crystal & symmetry & system & theory & remark & result \\
\hline
Co$_{5}$Pt$_{2}$Pd & No. 160 & nickel incorporated on the platinum sublattice (Ni$_\text{Pt}$) (site 1 of 2), x_Ni = 12.5% & r2SCAN+rVV10 & - & density of states within about 0.4 eV of the Fermi energy 0.876 states/eV per atom; spin polarization near E$_{F}$ -66.88 %; net magnetic moment of the simulation cell (spin only) 41.7 μB; largest atomic spin magnetic moment 2.102 μB \\
Y$_{2}$Fe$_{2}$Ga & No. 10 & - & HSE06 & - & density of states within about 0.4 eV of the Fermi energy 0.502 states/eV per atom \\
HfZr$_{2}$NbN$_{4}$ & No. 10 & - & HSE06 & - & density of states within about 0.4 eV of the Fermi energy 0.306 states/eV per atom \\
CrAu5 & Cmmm & Mo substituting for Cr, 1 in 4 & PBEsol & doubtful: it relaxed to a cell whose proportions differ from the given one's by over 8% & density of states within about 0.4 eV of the Fermi energy 0.514 states/eV per atom; spin polarization near E$_{F}$ -0.56 %; net magnetic moment of the simulation cell (spin only) 1.31 μB; largest atomic spin magnetic moment 3.713 μB \\